DFT results

Within r2SCAN+rVV10, vanadium(IV) sulfide in R-3m, rhombohedral is found to have a colour CIELAB (L*) of 71, a colour CIELAB (a*) of -1, a colour CIELAB (b*) of 15 and a colour CIELAB (C*) of 15.
Within r²SCAN, ZrNiP2 in Pnma is found to have a colour CIELAB (L*) of 74, a colour CIELAB (a*) of 3, a colour CIELAB (b*) of 3 and a colour CIELAB (C*) of 4.
FrZn3F9 in P6/mmm, hexagonal was studied in r²SCAN, where its colour CIELAB (L*) equals 66, its colour CIELAB (a*) equals -5, its colour CIELAB (b*) equals 38 and its colour CIELAB (C*) equals 38.
Pd5Pt3 in R-3m, rhombohedral was studied in r²SCAN, where its colour CIELAB (L*) equals 89, its colour CIELAB (a*) equals 1, its colour CIELAB (b*) equals 3 and its colour CIELAB (C*) equals 3.
Within r²SCAN, RuCuAl2 in P4/mmm, tetragonal is found to have a colour CIELAB (L*) of 76, a colour CIELAB (a*) of -1, a colour CIELAB (b*) of 23 and a colour CIELAB (C*) of 23.
Within r²SCAN, Hf2TaRu5B2 in P4/mbm, tetragonal is found to have a colour CIELAB (L*) of 79, a colour CIELAB (a*) of 0.00, a colour CIELAB (b*) of -1 and a colour CIELAB (C*) of 1.
Within r²SCAN, Sr2Au15Sn2 in R-3m, rhombohedral is found to have a colour CIELAB (L*) of 81, a colour CIELAB (a*) of 4, a colour CIELAB (b*) of 7 and a colour CIELAB (C*) of 8.
Within r²SCAN, Mg6GaSn in P4/mmm, tetragonal is found to have a colour CIELAB (L*) of 91, a colour CIELAB (a*) of 0.00, a colour CIELAB (b*) of 1 and a colour CIELAB (C*) of 1.
FeRh4Ge2 in R-3m, rhombohedral was studied in r²SCAN, where its colour CIELAB (L*) equals 79, its colour CIELAB (a*) equals 0.00, its colour CIELAB (b*) equals 4 and its colour CIELAB (C*) equals 4.
Within r²SCAN, MgHf2C in R-3m, rhombohedral is found to have a colour CIELAB (L*) of 78, a colour CIELAB (a*) of 0.00, a colour CIELAB (b*) of 1 and a colour CIELAB (C*) of 1.
Rh5Si3 in Pbam, orthorhombic was studied in r²SCAN, where its colour CIELAB (L*) equals 80, its colour CIELAB (a*) equals -1, its colour CIELAB (b*) equals 4 and its colour CIELAB (C*) equals 4.
Hf3ZrCo4 in R-3m, rhombohedral was studied in r²SCAN, where its colour CIELAB (L*) equals 72, its colour CIELAB (a*) equals 2, its colour CIELAB (b*) equals -6 and its colour CIELAB (C*) equals 6.
Mg5Rh3 in I4/mmm, tetragonal was studied in r²SCAN, where its colour CIELAB (L*) equals 81, its colour CIELAB (a*) equals 2, its colour CIELAB (b*) equals 8 and its colour CIELAB (C*) equals 8.
Ta4GeC2 in Cmcm, orthorhombic was studied in r²SCAN, where its colour CIELAB (L*) equals 79, its colour CIELAB (a*) equals -1, its colour CIELAB (b*) equals 5 and its colour CIELAB (C*) equals 5.
Within r2SCAN+rVV10, La3ZnN in Pm-3m is found to have a colour CIELAB (L*) of 82, a colour CIELAB (a*) of -2, a colour CIELAB (b*) of 5 and a colour CIELAB (C*) of 6.
Within r²SCAN, SrPt4In in F-43m, cubic is found to have a colour CIELAB (L*) of 81, a colour CIELAB (a*) of 2, a colour CIELAB (b*) of -2 and a colour CIELAB (C*) of 3.
Within r²SCAN, LaAu2Zn4 in P42/mnm is found to have a colour CIELAB (L*) of 84, a colour CIELAB (a*) of -2, a colour CIELAB (b*) of 2 and a colour CIELAB (C*) of 3.
Within r²SCAN, Sr2Zn3In5 in P-4m2, tetragonal is found to have a colour CIELAB (L*) of 83, a colour CIELAB (a*) of 4, a colour CIELAB (b*) of -3 and a colour CIELAB (C*) of 5.
Within r²SCAN, LuGa2 in Imma, orthorhombic is found to have a colour CIELAB (L*) of 78, a colour CIELAB (a*) of -2, a colour CIELAB (b*) of -4 and a colour CIELAB (C*) of 5.
Within r²SCAN, NdPd2Si2 in I4/mmm is found to have a colour CIELAB (L*) of 76, a colour CIELAB (a*) of 1, a colour CIELAB (b*) of 15 and a colour CIELAB (C*) of 15.
Mg5InAl2 in I4/mcm, tetragonal was studied in r²SCAN, where its colour CIELAB (L*) equals 93, its colour CIELAB (a*) equals 0.00, its colour CIELAB (b*) equals 1 and its colour CIELAB (C*) equals 1.
VFeNiRh in Pmmm was studied in r²SCAN, where its colour CIELAB (L*) equals 86, its colour CIELAB (a*) equals -1, its colour CIELAB (b*) equals 0.00 and its colour CIELAB (C*) equals 1.
Within r²SCAN, Sr2MgCu3Sb4 in P-4m2, tetragonal is found to have a colour CIELAB (L*) of 69, a colour CIELAB (a*) of -3, a colour CIELAB (b*) of -7 and a colour CIELAB (C*) of 8.
Pd8SbP2 in C2/m, monoclinic was studied in r²SCAN, where its colour CIELAB (L*) equals 78, its colour CIELAB (a*) equals 2, its colour CIELAB (b*) equals 10 and its colour CIELAB (C*) equals 10.
Within r²SCAN, Ca4AgAu5 in P4/mmm, tetragonal is found to have a colour CIELAB (L*) of 80, a colour CIELAB (a*) of 2, a colour CIELAB (b*) of 8 and a colour CIELAB (C*) of 9.
Within r²SCAN, Y2RhPt3Ge4 in P-4m2, tetragonal is found to have a colour CIELAB (L*) of 76, a colour CIELAB (a*) of 3, a colour CIELAB (b*) of 9 and a colour CIELAB (C*) of 9.
PaCo2Ni in P4/mmm, tetragonal was studied in r²SCAN, where its colour CIELAB (L*) equals 78, its colour CIELAB (a*) equals 0.00, its colour CIELAB (b*) equals -3 and its colour CIELAB (C*) equals 3.
InGaBi in P21/m, monoclinic was studied in r2SCAN+rVV10, where its colour CIELAB (L*) equals 92, its colour CIELAB (a*) equals 0.00, its colour CIELAB (b*) equals -1 and its colour CIELAB (C*) equals 1.
Ti4SnSiC2 in P-6m2 was studied in r²SCAN, where its colour CIELAB (L*) equals 75, its colour CIELAB (a*) equals -2, its colour CIELAB (b*) equals 0.00 and its colour CIELAB (C*) equals 2.
Within r²SCAN, TiNbMn2 in P4/mmm, tetragonal is found to have a colour CIELAB (L*) of 81, a colour CIELAB (a*) of -1, a colour CIELAB (b*) of -2 and a colour CIELAB (C*) of 2.
Within r²SCAN, Mg4Pd2Ag in R-3m, rhombohedral is found to have a colour CIELAB (L*) of 91, a colour CIELAB (a*) of -4, a colour CIELAB (b*) of 17 and a colour CIELAB (C*) of 17.
Th2Ag in I4/mcm was studied in r²SCAN, where its colour CIELAB (L*) equals 89, its colour CIELAB (a*) equals 0.00, its colour CIELAB (b*) equals 0.00 and its colour CIELAB (C*) equals 0.00.